Crystal  Symmetry  Theory  Colour CIELAB (L*)  Colour CIELAB (a*)  Colour CIELAB (b*)  Colour CIELAB (C*)
SrPdAu  C2/m, no. 12  r2SCAN meta-GGA  73  0.00  3  3
NiPt2Zn3  P4/mmm  r2SCAN meta-GGA  80  1  7  7
SnSb3  Pmm2  r²SCAN+rVV10  92  0.00  -1  1
Sr2PdGe2  C2/m, no. 12  r2SCAN meta-GGA  72  -3  3  4
Sr2MgPt4Al3  P-4m2, no. 115  r2SCAN meta-GGA  85  -4  9  10
WMo2  P-1, no. 2  r2SCAN meta-GGA  81  1  0.00  1
Ag2AuZn4  Cmmm  r2SCAN meta-GGA  88  4  7  8
La3Ni4Sn4  Immm, no. 71  r2SCAN meta-GGA  71  1  2  2
B2 AuCd  -  r2SCAN meta-GGA  92  -3  -2  4
Ca2Rh4Ge3Sb  P-4m2  r2SCAN meta-GGA  78  5  8  10
V6IrAl  Pm-3, no. 200  r2SCAN meta-GGA  83  -1  1  1
CaIn  Cmmm, no. 65  r2SCAN meta-GGA  80  4  0.00  4
Rh5Al2As  Pbam, no. 55  r2SCAN meta-GGA  81  -1  1  2
Co3PtAl4  P4/mmm, no. 123  r2SCAN meta-GGA  72  -1  5  5
La2Rh3IrGa4  P-4m2, no. 115  r2SCAN meta-GGA  78  0.00  5  5
Ba2Mg4AgIn3  P-4m2, no. 115  r2SCAN meta-GGA  75  8  -3  8
titanium diantimonide  I4/mcm, no. 140  r2SCAN meta-GGA  79  3  0.00  3
Sc4S3  Cmmm, no. 65  r2SCAN meta-GGA  80  0.00  11  11
Ba2Pd4GaSn3  P-4m2, no. 115  r2SCAN meta-GGA  84  -4  22  22
HfNiBC  P4/nmm, no. 129  r2SCAN meta-GGA  75  4  3  5
Y3AuAl2  P4/mmm, no. 123  r2SCAN meta-GGA  81  -3  3  4
TiPd  P4/mmm, no. 123  r2SCAN meta-GGA  77  2  7  7
HfPd3Pt4  Immm, no. 71  r2SCAN meta-GGA  84  -3  7  8
Zr4Ir7Ga6  Im-3m, no. 229  r2SCAN meta-GGA  79  1  -4  4